Simulation summary

1. Ir₃RuMn₂ (103) (No. 123): PET-MAD, on structures that it relaxed and DFT didn't (remark: on (103), next to Ir and Mn) activation energy for N₂* dissociation (ML potential energies and geometries) 0.67 eV, N₂ dissociation TS energy from a machine-learning potential on structures it optimized -0.18 eV, machine-learned force field (MLFF) energy of side-by-side N₂ dissociation products at MLFF-optimized geometries -2.33 eV
2. MnCo10Al9 (I4/m), (210) surface: PET-MAD, on structures that it relaxed and DFT didn't (remark: on (210), nearest to Co) activation energy for N₂* dissociation (ML potential energies and geometries) 0.74 eV, N₂ dissociation TS energy from a machine-learning potential on structures it optimized -0.08 eV